{"formula": "Ge at the Σ9 (221)[1-10] symmetric tilt grain boundary in bcc Mo", "case": "substituting on the most compressed Mo site, one solute atom per 0.89 nm²", "xc": "r²SCAN", "remark": "this method missed its lab check", "impurity segregation energy with respect to the substitutional position in bulk Mo (negative = attractive) [eV]": -1.28}
{"formula": "Fe at the coincidence interface of Mo(001) with TiN(001)", "case": "substituting on the most open Mo site, one solute atom per 0.79 nm², matched at 8:9 surface cells, rotated by 45°, TiN strained by -0.7% and -0.7%", "xc": "r²SCAN", "remark": "not checked against measurements; an idealized interface, with no sites tried inside the TiN", "impurity segregation energy with respect to the substitutional position in bulk Mo (negative = attractive) [eV]": 0.29}